First-principles data

Formula  Symmetry  Functional  Volume [Å^3/atom]
ScHf  Pmmn  r²SCAN  23.2